asymmetric 27.8° grain boundary (2 -8 7)/(-10 4 1) (Σ13) in L12 Al3Lu by PBEsol (remark: not checked against measurements; a lower structure may exist) => excess energy of the grain boundary per unit area 1.01 J m-2
Ti(HF)NF on N/Ti-terminated TiN(100) by rev-vdW-DF2 (remark: some starts fell apart, so it may be short-lived) => net QTAIM charge on the adsorbate -0.55 e, work function change upon adsorption at one adsorbate per 1.07 nm² 0.76 eV, top harmonic vibrational frequency of the adsorbed species 2586 1/cm
NiAl (CsCl prototype), Σ5 (210)[001] symmetric tilt GB, S on Al site, one solute per 0.73 nm² of boundary area by RPBE (remark: not checked against measurements) => ΔW_sep per solute atom (Rice-Wang), solute at the most stable site of either fracture surface, negative for embrittlement -1.97 eV
a-In–Ga–Zn–O with cation ratio In:Ga:Zn = 5:1:6, O atom (bonded to 1 In and 3 Zn; 3.13 Å from the defect) at an O vacancy (charge 0; the missing O was bonded to 1 In, 1 Ga and 1 Zn; nearest metals Zn at 1.5 Å, Ga at 1.7 Å, In at 2.7 Å, Zn at 3.2 Å and Zn at 3.4 Å) by LAK on r2SCAN geometries (remark: such values missed their lab check; a learned potential made the glass; it may ionize in a larger cell) => ¹⁷O QCC (C_Q) 2.00 MHz
clean Ru(0001), one impact of a neutral 25 eV Ar atom, incident perpendicular to a 0 K slab, targeted 0.1 Å from the uppermost Ru atom, undeflected path passing 0.10 Å from a top Ru atom and 1.48 Å from one 2.0 Å below the top, depths positive below and negative above the uppermost host atom by r2SCAN molecular dynamics (remark: one trajectory, not a mean) => nearest-neighbor distance of the projectile at t = 1.2 fs 4.12 Å, nearest-neighbor distance of the projectile at t = 7.1 fs 3.47 Å, nearest-neighbor distance of the projectile at t = 13 fs 2.82 Å, nearest-neighbor distance of the projectile at t = 19 fs 2.17 Å, nearest-neighbor distance of the projectile at t = 25.5 fs 1.57 Å, nearest-neighbor distance of the projectile at t = 28.4 fs 1.48 Å
Cu_i in amorphous Ge2As3Se5, midgap Fermi level by r2SCAN+rVV10 on r2SCAN geometries (remark: not checked against measurements; a learned potential made the glass; the guest binds to a flaw of the glass in some cells) => minimum-energy charge state q 1 e
orthorhombic Ni2Si in Pnma, Si monovacancy (VSi) by RPBE (remark: the same calculation in r2SCAN missed its lab check on diffusion in compounds; a lower path may exist) => migration energy along a 1.95 eV, total activation enthalpy of diffusion along [100], ΔHf + ΔHm, at stoichiometry and 300 °C 2.80 eV, activation energy for migration along [001] 2.18 eV, Q∥c (formation plus migration), stoichiometric crystal at 300 °C 3.04 eV
self-trapped holes (peroxide, charge state +2) in amorphous In-Ga-O (In:Ga = 1:5), within a few angstroms of one oxygen site at the valence band top, originally bonded to gallium at 1.82 and 2.07 Å and indium at 2.08 Å, Fermi level at the conduction band bottom, relative to the film without the defect by HSE06 (remark: a learned potential made the glass; not checked against measurements, and a related check on crystals missed; one site in one model) => formation energy at charge +2 4.67 eV
a-In-Zn-O (cation ratio In:Zn = 1:2), O atom (bonded to 2 In and 2 Zn at 2.05 to 2.20 Å), non-defective cell, melt-quench realization 2 by r2SCAN (remark: such values missed their lab check; a learned potential made the glass) => ¹⁷O QCC (C_Q) 2.97 MHz, quadrupole asymmetry parameter η 0.45
zinc-blende SiC, Be at the C position (BeC), charge state 0, 2 unpaired spins by r2SCAN + T-matrix (remark: not checked against measurements; leaves out scattering by the defect's spin or reorientation) => phonon frequency at the scattering resonance 4.5 THz
gas-phase dissociation n-C5H12⁺ → CH3CH2CH2CH2CH2 + H⁺, parent molecule: pentane by ωB97M-V//ωB97X-D3(BJ) (remark: not checked against measurements) => 0 K dissociation energy 7.74 eV
amorphous InGaZnO4, O atom (bonded to 1 In and 2 Zn; 2.98 Å from the defect) at interstitial H (charge -1; as a hydroxyl; nearest metals Zn at 2.5 Å, Zn at 2.5 Å, Ga at 2.7 Å, In at 2.9 Å and Ga at 3.0 Å) by HSE06 on r2SCAN geometries (remark: such values missed their lab check; a learned potential made the glass; it may ionize in a larger cell; metals trap two of the electrons, and in HSE06 such forms are almost never as stable as charge +1) => ¹⁷O QCC (C_Q) 4.59 MHz